First-principles data

Crystal; Space group; Case; Functional; Result
BeCu2SiS4; Ama2; -; r2SCAN; m_e* 0.50 m_0
AgF₃Mn; Pm3̄m, cubic; -; PBEsol; "D(E) averaged from about 0.2 eV below to about 0.2 eV above E_F 0.206 states/eV per atom; spin polarization around the Fermi energy 69.27 %; VRH shear modulus G 17.11 GPa; VRH-averaged elastic modulus E 48.07 GPa; elastic tensor component C11 123.8 GPa; elastic tensor component C12 64.12 GPa"
As₂GaNi₇; I4/mmm, tetragonal; +1% biaxial strain in the (001) plane; r2SCAN; "lattice constant a 3.670 Å; lattice parameter c 18.41 Å; calculated density 8.448 g/cc; average nearest-neighbor distance 2.365 Å; minimum first-shell coordination distance d_min of Ga 2.498 Å; longest Ga–neighbour distance in the first coordination sphere 2.595 Å"
potassium hexafluorobromate (KBrF₆); R3̄m, rhombohedral; -; SevenNet-l3i5+D3(BJ) (machine-learned potential); E_form -1.66 eV atom⁻¹
CdClCs₂I₃; Immm, orthorhombic; -; BEEF-vdW; m_e* 0.47 m_0
GeHf₂In₄O₁₂; P1, triclinic; on the lattice of In4Hf2SnO12; HSE06; calculated band-gap energy 3.70 eV
Ga₅NiTaTi; P4/mmm, tetragonal; on the lattice of TiTaNiAl5; r2SCAN; "S-wave velocity of the polycrystalline material 2.896 km/s; θ_D from elastic constants 387.6 K"
C3H5NTe2; P-1; at 2 GPa; HSE06+D3; "lattice constant a 5.522 Å; lattice parameter b 6.893 Å; lattice parameter c 8.044 Å; calculated density 3.545 g/cc; average nearest-neighbor distance 1.275 Å; minimum first-shell coordination distance d_min of C 1.086 Å"
Ba2Mg3Sb2O2; I4/mmm; -; PBEsol; "calculated density 5.166 g/cc; average nearest-neighbor distance 2.601 Å; lattice constant a 4.380 Å; lattice parameter c 20.89 Å; mean first-shell distance at the Mg site 2.810 Å"
Cr₂NbO₈Ti; C222, orthorhombic; -; HSEsol; calculated band-gap energy 0.00 eV
GaIn₃PdSr; Cm, monoclinic; -0.5% uniaxial strain along [010]; HSE06; calculated band-gap energy 0.00 eV
CH7P7Se4; Pc; -; rVV10; bulk modulus K 14 GPa